Au2AgZn4 in R-3m, (0001) surface, 20.7 Å film / HSE06 (remark: doubtful: it includes the strain energy of another functional's geometry) / surface energy: 0.84 J/m2
WCo₃Al₂ in P4/mmm, (101) facet, 7.9 Å thick film / GGA-PBEsol / surface energy: 3.13 J/m2
Ba2CrO3F in P4/nmm, (100) surface, 9.8 Å film / HSE06 / surface energy: 0.82 J/m2
ZrNb₂CN₂ in P3̄m1, (101̄0) facet, 5.5 Å thick film / r²SCAN / surface energy: 2.44 J/m2
ZrTiNi2Ge2 in R3m, (11-20) surface, 8.1 Å film / r2SCAN+rVV10 / surface energy: 2.53 J/m2
ordered Ga₀.₇Al₀.₃ in C2/m, (110) facet, 15.3 Å thick film / HSE06 (remark: doubtful: it includes the strain energy of another functional's geometry) / surface energy: 0.61 J/m2
Hf₂Zn₂Ga in Cmmm, (110) facet, 8.0 Å thick film / r2SCAN+rVV10 (remark: doubtful: it includes the strain energy of another functional's geometry) / surface energy: 2.36 J/m2
LaAgCu in C2/m, (110) facet, 7.7 Å thick film / HSEsol (remark: doubtful: it includes the strain energy of another functional's geometry) / surface energy: 1.27 J/m2
TiWN in I4₁md, (110) facet, 8.9 Å thick film / GGA-PBEsol / surface energy: 3.17 J/m2
Pd₂Ag₇ in P3̄1m, (101̄0) facet, 4.3 Å thick film / GGA-PBEsol / surface energy: 1.40 J/m2
Sr₂N₂Cl in C2/c, (010) facet, 4.1 Å thick film / PET-OMat-S (machine-learned potential) / surface energy: 0.60 J/m2
Ti₅CuAl₄ in P4/mmm, (101) facet, 11.1 Å thick film / GGA-PBEsol / surface energy: 2.24 J/m2
Pd₅Au₄Bi in P4/mmm, (110) facet, 9.5 Å thick film / HISS (remark: doubtful: it includes the strain energy of another functional's geometry) / surface energy: 0.89 J/m2
Fe4CoPd2Ni in P4mm, (110) surface, 7.5 Å film / EAM (force field) / surface energy: 1.70 J/m2
Mg₅Zr₄ in I4/mmm, (101) facet, 7.6 Å thick film / LDA (remark: doubtful: it includes the strain energy of another functional's geometry) / surface energy: 1.46 J/m2
Ca₂AlGeAs in P2₁/m, (010) facet, 12.7 Å thick film / r2SCAN+rVV10 / surface energy: 1.01 J/m2